bare Rh(111) surface, surface Rh atom (bonded to H and 9 Rh, and to N of the adsorbate; 0.2 Å above the adsorbate-free surface's top heavy atom) beside the adsorbed product of the step NH3 → NH2* + H* (NH3 dissociates at a bond to H), at a coverage of 1.01/nm² by r²SCAN on r²SCAN+rVV10 geometries (remark: the product may have lower forms) → Q$_{Bader}$ of Rh (ground state) 0.18 e, Bader charge of Rh with the core hole (hole charge included) 0.04 e